With a learned potential, on slabs that it relaxed and DFT didn't, we obtain for Ti2GeC MAX phase (P63/mmc) an area-weighted surface energy of the Wulff shape (MLIP-relaxed slabs, no DFT relaxation) of 2.44 J/m^2, a fractional contribution of the dominant facet family to the Wulff surface area, using MLFF-relaxed rather than DFT-relaxed slabs of 44.8 %, a Wulff shape flatness (MLIP-relaxed slabs, no DFT relaxation) of 1, an elongation of the Wulff polyhedron based on surface slabs relaxed by a machine-learned force field instead of DFT of 1.27 and a Wulff particle sphericity Ψ (surface slabs relaxed by a machine-learning force field, not DFT) of 0.94.
Calculations on Rb2MnH6 (Fm-3m) (face: (1 0 0)) with a learned potential, on slabs that it relaxed and DFT didn't yield an area-weighted surface energy of the Wulff shape (MLIP-relaxed slabs, no DFT relaxation) of 0.18 J/m^2, a fractional contribution of the dominant facet family to the Wulff surface area, using MLFF-relaxed rather than DFT-relaxed slabs of 58 %, a Wulff shape flatness (MLIP-relaxed slabs, no DFT relaxation) of 1, an elongation of the Wulff polyhedron based on surface slabs relaxed by a machine-learned force field instead of DFT of 1, a Wulff particle sphericity Ψ (surface slabs relaxed by a machine-learning force field, not DFT) of 0.92 and a relative area of the {100} form in the equilibrium morphology (slabs optimised with a machine-learning force field, not by DFT) of 0.00 %.
Calculations on Sc4SbTe4 (C2/m) with a learned potential, on slabs that it relaxed and DFT didn't yield an area-weighted surface energy of the Wulff shape (MLIP-relaxed slabs, no DFT relaxation) of 0.56 J/m^2, a fractional contribution of the dominant facet family to the Wulff surface area, using MLFF-relaxed rather than DFT-relaxed slabs of 53 %, a Wulff shape flatness (MLIP-relaxed slabs, no DFT relaxation) of 1.213, an elongation of the Wulff polyhedron based on surface slabs relaxed by a machine-learned force field instead of DFT of 1.06 and a Wulff particle sphericity Ψ (surface slabs relaxed by a machine-learning force field, not DFT) of 0.85.
With a learned potential, on slabs that it relaxed and DFT didn't, we obtain for BiRu2O6 (P-31m) an area-weighted surface energy of the Wulff shape (MLIP-relaxed slabs, no DFT relaxation) of 0.84 J/m^2, a fractional contribution of the dominant facet family to the Wulff surface area, using MLFF-relaxed rather than DFT-relaxed slabs of 81 %, a Wulff shape flatness (MLIP-relaxed slabs, no DFT relaxation) of 1.54, an elongation of the Wulff polyhedron based on surface slabs relaxed by a machine-learned force field instead of DFT of 1 and a Wulff particle sphericity Ψ (surface slabs relaxed by a machine-learning force field, not DFT) of 0.88.
Calculations on Ce2BiTe (P4/mmm) with a learned potential, on slabs that it relaxed and DFT didn't yield an area-weighted surface energy of the Wulff shape (MLIP-relaxed slabs, no DFT relaxation) of 0.618 J/m^2, a fractional contribution of the dominant facet family to the Wulff surface area, using MLFF-relaxed rather than DFT-relaxed slabs of 68 %, a Wulff shape flatness (MLIP-relaxed slabs, no DFT relaxation) of 1, an elongation of the Wulff polyhedron based on surface slabs relaxed by a machine-learned force field instead of DFT of 1.05 and a Wulff particle sphericity Ψ (surface slabs relaxed by a machine-learning force field, not DFT) of 0.81.
Calculations on Ti5Si3 (P63/mcm) with a learned potential, on slabs that it relaxed and DFT didn't yield an area-weighted surface energy of the Wulff shape (MLIP-relaxed slabs, no DFT relaxation) of 2.47 J/m^2, a fractional contribution of the dominant facet family to the Wulff surface area, using MLFF-relaxed rather than DFT-relaxed slabs of 30 %, a Wulff shape flatness (MLIP-relaxed slabs, no DFT relaxation) of 1.15, an elongation of the Wulff polyhedron based on surface slabs relaxed by a machine-learned force field instead of DFT of 1 and a Wulff particle sphericity Ψ (surface slabs relaxed by a machine-learning force field, not DFT) of 0.97.
With a learned potential, on slabs that it relaxed and DFT didn't, we obtain for Ba7Sr5Mo4N16 (P21) an area-weighted surface energy of the Wulff shape (MLIP-relaxed slabs, no DFT relaxation) of 0.88 J/m^2, a fractional contribution of the dominant facet family to the Wulff surface area, using MLFF-relaxed rather than DFT-relaxed slabs of 47 %, a Wulff shape flatness (MLIP-relaxed slabs, no DFT relaxation) of 1.18, an elongation of the Wulff polyhedron based on surface slabs relaxed by a machine-learned force field instead of DFT of 1.11 and a Wulff particle sphericity Ψ (surface slabs relaxed by a machine-learning force field, not DFT) of 0.875.
Calculations on Ca3Bi2Sb (P63/mcm) (face: (0 0 1)) with a learned potential, on slabs that it relaxed and DFT didn't yield an area-weighted surface energy of the Wulff shape (MLIP-relaxed slabs, no DFT relaxation) of 0.62 J/m^2, a fractional contribution of the dominant facet family to the Wulff surface area, using MLFF-relaxed rather than DFT-relaxed slabs of 57 %, a Wulff shape flatness (MLIP-relaxed slabs, no DFT relaxation) of 1.09, an elongation of the Wulff polyhedron based on surface slabs relaxed by a machine-learned force field instead of DFT of 1, a Wulff particle sphericity Ψ (surface slabs relaxed by a machine-learning force field, not DFT) of 0.94 and a relative area of the {001} form in the equilibrium morphology (slabs optimised with a machine-learning force field, not by DFT) of 0.00 %.